| compound | symmetry | system | functional | remark | result |
|---|---|---|---|---|---|
| zinc- and niobium-codoped wurtzite GaN, with 4.17% and 2.08% of cation sites occupied, respectively | - | stress-free, one quasi-random Ga45Zn2NbN48 cell | r2SCAN+rVV10 | - | effective coordination number of Ga 4.0; mean bond length of Ga 1.944 Å; effective coordination number of Zn 4.0; mean bond length of Zn 2.019 Å; effective coordination number of Nb 4.0; mean bond length of Nb 1.949 Å |
| amorphous SiO2 with 4.1 OH per nm² | - | MoO2Cl2 adsorbed on a full inhibitor layer of ethanol (bound by EtOH + OH* → C2H5O* + H2O; 3.4 per nm²), 1.45 nm² cell, gas at 10 Pa | transition-state theory on optB88-vdW//r2SCAN+rVV10 | not checked against measurements; one patch of a glass that a learned potential made; the slab has a lower form; with estimated vibrations | log10 of the equilibrium fractional coverage by the intact molecule, ignoring reactions (400 °C) -8.0 |
| cubic iridium (Ir) | Fm$\bar{3}$m, no. 225 | freestanding 3.11-nm-thick (111)-oriented thin film, 14 atomic layers, with 7.8 O atoms/nm² adsorbed in an ordered layer on the top face | DFT (r2SCAN) | - | relaxed interlayer spacing (layers 1 and 2 from the top) 2.258 Å; relaxed interlayer spacing (layers 2 and 3 from the top) 2.211 Å; relaxed interlayer spacing (layers 3 and 4 from the top) 2.230 Å |
| orthorhombic titanium disilicide (TiSi$_{2}$) | Fddd, no. 70 | C$_{\mathrm{i}}$, most stable site, C next to 4 Si, C taken from diamond | DFT (r2SCAN) | not checked against measurements | solution energy (without zero-point energy) 1.97 eV |
| polar orthorhombic (Pca21) Hf0.5Zr0.5O2 with Co on 3.12% of the cation sites and compensating vacancies on 1.56% of the O sites | - | stress-free, one quasi-random Zr16Hf15CoO63 cell, lowest unconstrained path found for polarization reversal in 32 formula units | HSE06 on r2SCAN+rVV10 geometries | - | theoretical band gap (at the transition state) 4.65 eV |
| gas-phase dissociative electron attachment e⁻ + TaCl4(acac) → TaCl3(acac) + Cl⁻ | - | acac: acetylacetonato | r2SCAN-D4//ωB97X-D3(BJ) | not checked against measurements | thermochemical threshold energy at 0 K 0.09 eV |
| beta-gallium oxide | C2/m, no. 12 | Mn$_{\mathrm{Ga}}$, charge +1, spin 3/2, on the Ga site with 6 O at a mean 2.00 Å, about Cs symmetry, nucleus: O with 2 Ga at 1.87 to 2.00 Å and 1 Mn at 1.88 Å, 1.88 Å from the atom with the most spin, mean of 2 alike | hybrid DFT (HSE06) | - | principal ¹⁷O hyperfine value (smallest in size) -1.85 MHz; principal ¹⁷O hyperfine value (middle in size) -6.78 MHz; principal ¹⁷O hyperfine value (largest in size) 8.49 MHz; core-polarization part of the isotropic ¹⁷O hyperfine coupling -0.18 MHz |
| bare Si(100) in the p(2×2) buckled-dimer reconstruction | - | I atom (bonded to Si, and to Si of the surface) of intact adsorbed SiI4, coverage 0.85 per nm² | r2SCAN+rVV10 | at best metastable, as a reacted form is lower | bond length I-Si 2.55 Å; bond length I-Si (to the surface) 2.75 Å; height above the adsorbate-free surface's top heavy atom 2.2 Å |
| TiCl$_{4}$ on chlorinated rutile TiO$_{2}$(110) (2.6 terminal Cl and 2.6 bridging Cl per nm²) | - | coverage 0.87 per nm², intact | r2SCAN+rVV10 | - | deformation energy of the surface 0.46 eV; deformation energy of the adsorbate 0.87 eV; interaction energy of the deformed adsorbate and surface -1.99 eV; nonlocal dispersion term of the adsorption energy -0.49 eV; zero-point energy change on adsorption 0.02 eV; highest harmonic wavenumber of the adsorbate 485 cm-1 |
| isolated neutral Ti–Pt diatomic system | - | lowest electronic state found, spin-unrestricted | scalar-relativistic r2SCAN | - | expectation value of S² (1.3 Å apart) 2.00; expectation value of S² (1.4 Å apart) 2.00; expectation value of S² (1.5 Å apart) 2.01; expectation value of S² (1.6 Å apart) 2.01; expectation value of S² (1.8 Å apart) 2.01; expectation value of S² (2 Å apart) 2.02 |
| NbO | Pm-3m | r2SCAN structure | HSE06 + Boltzmann transport with a constant mean free path | not checked against measurements | transverse orbital magnetoresistance Δρ/ρ (averaged over three axes, with field times mean free path at 100 T nm) 1.2 %; transverse orbital magnetoresistance Δρ/ρ (averaged over three axes, with field times mean free path at 1000 T nm) 28 %; longitudinal orbital magnetoresistance Δρ/ρ (averaged over three axes, with field times mean free path at 100 T nm) 0.87 %; longitudinal orbital magnetoresistance Δρ/ρ (averaged over three axes, with field times mean free path at 1000 T nm) 20 % |
| the reaction SiBrI* → SiI* + Br* on Si-terminated NbSi2(10-12) | - | - | harmonic transition-state theory on RPBE//rev-vdW-DF2 | a pose with a barely broken bond is lower | log10 of the backward rate constant in s⁻¹ (300 °C, per site at unit coverages) 3.4 |